Simulation summary

crystal & space group & theory & ΔHf [eV per atom] \\
\hline
La2MgPd3Al4 & P-4m2 & r2SCAN & -0.7 \\
Ca2NiRh2 & Immm & r2SCAN & -0.3 \\
Ba2Pd12Bi7 & P-3 & r2SCAN & -0.4 \\
PrRhSi2 & Cmcm & r2SCAN & -1.0 \\
Cs3GaF7 & P4/mbm & r2SCAN & -2.7 \\
Sc3Mg2Hf & P4/mmm & r2SCAN & 0.0 \\
BaSn2F10 & C2/c & r2SCAN & -3.1 \\
SrPt3Al2 & P6/mmm & r2SCAN & -1.1 \\
V6Cr5Ge & Immm & r2SCAN & -0.1 \\
RbKPuO4 & Cmcm & r2SCAN & -2.5 \\
Cs2Te5 & Cmcm & r2SCAN+rVV10 & -0.7 \\
HfNbMo14 & Cmmm & r2SCAN & 0.0 \\
Cs4Tl3AgBr8 & R-3m & r2SCAN+rVV10 & -1.4 \\
C24H12Br2O6 & P-1 & r2SCAN+rVV10 & -0.1 \\
Ti2TaSn & P4/mmm & r2SCAN & -0.3 \\
N2S4O2 & P-1 & r2SCAN+rVV10 & -0.1 \\
SrMgAu2Al2 & P-3m1 & r2SCAN & -0.6 \\
NaLiY2F8 & Cmcm & r2SCAN & -4.0 \\
CaMg5P4 & P-3m1 & r2SCAN & -1.0 \\
K4CuAgAs2 & C2/m & r2SCAN+rVV10 & -0.5 \\
Sr2Ge2Bi & P4/mbm & r2SCAN+rVV10 & -0.7 \\
Ta6RhSn & Pm-3 & r2SCAN & -0.2 \\
La3CuO6 & P2/m & r2SCAN & -3.0 \\
La2H2I3Cl & P3m1 & r2SCAN+rVV10 & -1.7 \\